Computed values

Within HSE06 on r2SCAN geometries, a Zn atom (neighbours O at 1.93, 1.95 and 1.99 Å; H at 1.72 Å; nearest metal Zn at 2.85 Å; 1.72 Å from the defect) at an O vacancy holding one H (charge -1; as H on metal; the missing O was bonded to 2 In and 2 Zn; nearest metals Zn at 2.1 Å, In at 2.2 Å, In at 2.3 Å, Zn at 2.3 Å and Ga at 3.4 Å) in underdense amorphous InGaZnO₄ of density 5.24 g/cm³ (remark: such values missed their lab check; a learned potential made the glass; it may ionize in a larger cell; metals trap two of the electrons, and in HSE06 such forms are almost never as stable as charge +1) is found to have a quadrupole coupling C_Q of ⁶⁷Zn of 16.7 MHz and a field-gradient asymmetry η of 0.82.
Within r2SCAN with HSE06 band edges, the magnesium interstitial in alpha-quartz SiO₂ (P3₂21, No. 154) (remark: a lower state may be missing; an unsure finite-size correction; the host's gap may be too narrow; the carriers probably lie mostly on the host's atoms) is found to have a transition level above valence band (+2/0) of 5.46 eV and a transition level below conduction band (+2/0) of 2.33 eV.
Within r2SCAN+rVV10, an F atom (bonded to 3 Hf of the surface) of reacted F2 (split into 2 × F (on Hf)) on bare, unpassivated (1̄11) surface of the monoclinic polymorph of HfO₂ (adsorbate coverage of 0.76 per nm²) (remark: other products may be lower) is found to have a shortest bond length F-Hf (to the surface) of 2.05 Å, a longest bond length F-Hf (to the surface) of 2.69 Å and a height above the adsorbate-free surface's top heavy atom of 0.2 Å.